{"formula": "Cd3Zn2Te5 (cadmium zinc telluride)", "sg": "I-4m2", "xc": "PET-OMAD-S (machine-learned potential)", "min. optical phonon freq. at Γ (imag. as negative) [1/cm]": 32.39}